DFT results

Task: estimate the r²SCAN+rVV10 result for Ac2MnO5 (space group Pnma).
Answer: mean atomic volume 13.3 Å³/atom

Task: estimate the r²SCAN result for NdScO3 (space group Pnma).
Answer: bulk modulus B0 174 GPa

Task: estimate the r²SCAN result for the (112̄) surface of intermetallic Pd₃Au₇ (space group #12).
Answer: surface energy σ 1.08 J/m^2

Task: estimate the r²SCAN+U result for barium molybdenum oxide (Ba₃Mo₂O₈) (space group #5).
Answer: ρ 5.53 g/cm^3 and energy above the convex hull of competing phases 73 meV per atom

Task: estimate the r²SCAN result for Mn5Al (space group Cmmm).
Answer: bulk modulus B0 74 GPa

Q: What does r²SCAN give for C40 VSi₂ (space group #181)?
A: The E_form is -0.47 eV atom⁻¹.
Experiment gives VSi2 (P6422) a formation enthalpy of -125.6 kJ/mol, or -0.4339 eV/atom (hexagonal).

Task: estimate the r²SCAN result for hafnium palladium arsenide (HfPdAs) (space group #189).
Answer: ρ 11.77 g/cm^3, energy above the convex hull of competing phases 109 meV per atom, energy of cohesion 5.30 eV atom⁻¹ and DOS at the Fermi level 0.56 per eV per atom

Task: estimate the diffusion Monte Carlo on cohesion (with LDA's fixed nodes) result for BaBeSiO₄ (space group #8).
Answer: diffusion Monte Carlo cohesive energy 6.23 eV atom⁻¹

Q: What does r²SCAN give for the (331) surface of Hf2MoIn (space group Fm-3m)?
A: The vacuum work function is 4.23 eV.

Task: estimate the r²SCAN result for titanium silicide (Ti₂Si) (space group #140).
Answer: theoretical Eg 0.00 eV

Task: estimate the r²SCAN result for lithium tin nitride (Li₂SnN₂) (space group #164).
Answer: bulk modulus B0 127 GPa

Q: What does HSE06 give for potassium lithium cadmium oxide (KLiCdO₂) (space group #12)?
A: The theoretical Eg is 2.80 eV.